First-principles data

1. KGdW2O8 [C2/c]: HSE06 calculated bandgap 5.23 eV; vs measured: band gap = 4.3 eV (single crystal)
2. EuBr3 (europium(III) bromide) [Cmcm]: r2SCAN+rVV10 interlayer sliding barrier 4.74 meV Å⁻², sliding energy barrier (higher value if there are two interlayer gaps) 4.74 meV Å⁻²
3. spinel mercury chromite: HSE06 calculated bandgap 2.40 eV
4. ordered In0.75Ga0.25Bi [P-43m]: r2SCAN+rVV10 V/N 32.3 A^3/atom
5. Rh3Zn5 [Cmmm]: r2SCAN V/N 13.4 A^3/atom
6. PtAg40Au15 [P1]: r2SCAN V/N 17.3 A^3/atom
7. BiSc6Se4 [Cmcm]: HSE06 calculated bandgap 0.00 eV
8. MgCdZn2Se4 [I-42m]: r2SCAN+rVV10 minimum CB to CB+1 separation ΔE_min around the CBM 1.45 eV, lightest principal electron mass 0.15 m₀, effective electron mass mn* in the direction of largest mass 0.16 m₀, abs(Ec↑ − Ec↓) 0.00 eV, splitting between the lowest and next conduction bands at the conduction band minimum 1.52 eV, closest approach in energy of the top valence band to the next lower band around the VBM 0.00 eV
9. Pd6BeSb2 [P-62m]: r2SCAN formation enthalpy -0.47 eV atom⁻¹
10. Sr2AgCd [Amm2]: r2SCAN+rVV10 formation enthalpy -0.28 eV atom⁻¹
11. BaZrN2 [P4/nmm]: r2SCANh V/N 18.2 A^3/atom
12. Mg3ZnN [Pm-3m], (100)-oriented surface: r2SCAN r2SCAN energy change on adsorption of NH3 without dissociation -0.55 eV
13. LaSeF [P63/mmc]: derived from HSE06, and from the study of doping limits (r2SCAN, against HSE06's band edges) energy span from the hole-doping limit to the electron-doping limit 2.81 eV
14. Hf2Al3C4 [P63/mmc]: r2SCAN crystal elongation from the Wulff construction 1, flatness of the Wulff construction 1.208, Wulff-averaged surface energy 2.10 J m-2, ΔEf (5 nm particle) -0.409 eV atom⁻¹
15. Na2Zn2W2O9 [P-3c1]: HSE06 formation enthalpy -1.98 eV atom⁻¹
16. TmCoGe [Pnma], (201)-oriented surface, nonmagnetic calculation: PBEsol work function φ 3.74 eV